ScHfTi2Sb2(100) surface in I4mm, film thickness 3.9 Å
functional: r2SCAN+SOC
density of electronic states g(E) within roughly 0.2 eV on either side of the Fermi level: 1.557 states/eV per atom

Pr2O2Te (praseodymium oxytelluride) in I4/mmm, (100) surface plane, film thickness 5.9 Å
functional: DFT-PBEsol
density of electronic states g(E) within roughly 0.2 eV on either side of the Fermi level: 2.410 states/eV per atom
spin polarization near EF: 97.48 %
highest spin magnetic moment among all atomic sites: 1.850 μ_B

Sc2RuSn, (110) film, about 9 Å thick (on the ordered crystal's own axes), with Fe for the outermost Ru
functional: DFT-PBEsol
density of electronic states g(E) within roughly 0.2 eV on either side of the Fermi level: 1.082 states/eV per atom
spin polarization near EF: -29.85 %
highest spin magnetic moment among all atomic sites: 1.520 μ_B

Y2IrIn in P4/mmm, (110) surface, 9.7 Å film
functional: BEEF-vdW
density of electronic states g(E) within roughly 0.2 eV on either side of the Fermi level: 0.681 states/eV per atom